Computed values

Within DFT (r2SCAN), orthorhombic Sr₂Co₃Ag₄ (Fmmm) (remark: not the ground state; doubtful: it includes the strain energy of another functional's geometry) is found to have an enthalpy of formation of 0.11 eV atom⁻¹.

Within r2SCAN+D3(BJ), monoclinic Al₂TeSe₄ (C2/m) is found to have an enthalpy of formation of -0.71 eV atom⁻¹.

Within r2SCAN+D3(BJ), trigonal TiMo₂S₂Se₄ (P3m1) is found to have an enthalpy of formation of -0.96 eV atom⁻¹.

Within SOGGA, tetragonal Nb₂Se (P4/nmm) (remark: doubtful: it includes the strain energy of another functional's geometry) is found to have an enthalpy of formation of -0.57 eV atom⁻¹.

hexagonal TaWIr₆ (P6̄m2) was studied in LAK (remark: doubtful: it includes the strain energy of another functional's geometry), where its enthalpy of formation equals -0.57 eV atom⁻¹.

tetragonal Sc₃CuO (P4/mbm) was studied in DFT (r2SCAN), where its enthalpy of formation equals -1.42 eV atom⁻¹.

rhombohedral CaNiBr₆ (R3̄) was studied in DFT (r2SCAN), where its enthalpy of formation equals -1.07 eV atom⁻¹.

Within MACE-MPA-0 (machine-learned potential), rhombohedral Ge₇Si₆C₃ (R3m) is found to have an enthalpy of formation of 0.36 eV atom⁻¹.

Within DFT (PBEsol), rhombohedral MnNi₇ (R3̄m) is found to have an enthalpy of formation of -0.01 eV atom⁻¹.

Within hybrid DFT (HSE06), orthorhombic MgAgHg₂Te₄ (Ama2) is found to have an enthalpy of formation of -0.35 eV atom⁻¹.

Within DFT (r2SCAN), LiPtNiGa (F-43m) is found to have an enthalpy of formation of -0.55 eV atom⁻¹.

trigonal Cd₃STe₂ (P3m1) was studied in DFT (PBEsol), where its enthalpy of formation equals -0.41 eV atom⁻¹.

tetragonal SrAu₄As₄ (I4/m) was studied in hybrid DFT (HSE06) (remark: doubtful: it includes the strain energy of another functional's geometry), where its enthalpy of formation equals -0.28 eV atom⁻¹.

Within DFT (r2SCAN), tetragonal Co₂MnPd (P4/nmm) (remark: doubtful) is found to have an enthalpy of formation of -0.10 eV atom⁻¹.

Within RPA@PBEsol, tetragonal TiPtAu (I4mm) (remark: doubtful: it includes the strain energy of another functional's geometry) is found to have an enthalpy of formation of -0.74 eV atom⁻¹.

Within DFT (PBEsol), trigonal InGa₅P₃Sb₃ (P3m1) is found to have an enthalpy of formation of -0.13 eV atom⁻¹.

tetragonal Cs₄SnPb₃Br₁₂ (I4/m) was studied in MACE-MPA-0+D3(BJ) (machine-learned potential), where its enthalpy of formation equals -1.56 eV atom⁻¹.

Within optB88-vdW, orthorhombic In₂Y₂B₃N₇ (Imm2) (remark: doubtful: it includes the strain energy of another functional's geometry) is found to have an enthalpy of formation of -0.57 eV atom⁻¹.

Within MACE-MPA-0 (machine-learned potential), TaAu (Cmme) is found to have an enthalpy of formation of -0.10 eV atom⁻¹.

TiMo5 (Cmmm) was studied in PET-OMat-S (machine-learned potential), where its enthalpy of formation equals -0.11 eV atom⁻¹.

Within PBEsol+D3(BJ), tetragonal Au₂CdSiTe₄ (I4̄2m) is found to have an enthalpy of formation of 0.15 eV atom⁻¹.

monoclinic Ta₂TiWN₂ (P2₁/m) was studied in DFT (r2SCAN), where its enthalpy of formation equals -0.89 eV atom⁻¹.

Within DFT (PBEsol), Cr4Co2CAs (P-3m1) is found to have an enthalpy of formation of 0.16 eV atom⁻¹.

Within DFT (LDA), tetragonal Ti₄FeRh (P4/mmm) (remark: doubtful: it includes the strain energy of another functional's geometry) is found to have an enthalpy of formation of -0.46 eV atom⁻¹.